Simulation summary

compound, space group, theory, remark, result
In2O6SiZn, R-3, SCAN+rVV10, -, mean electron mass 0.26 electron masses
SrTl2O2, R-3m, evGW0@r2SCAN, -, theoretical band gap 2.1 eV
Fe2O5, C2/m, r²SCAN, not the ground state, theoretical band gap 0.0 eV
Zn3Si, P63/mmc, r2SCAN+SOC, -, volume 15 Å³ per atom
AgAlGeS3Se, P1, PBEsol, -, volume 22 Å³ per atom
BeBi4CdGe2, I-4, LDA, -, density of states within about 0.2 eV of the Fermi level 0.143 states/eV per atom
ordered ZrSe1.75S0.25, Cm, r2SCAN+rVV10, -, volume 26 Å³ per atom
AuNNb3, Pm-3m, rMS-RPBEl, -, density of states within about 0.2 eV of the Fermi level 0.832 states/eV per atom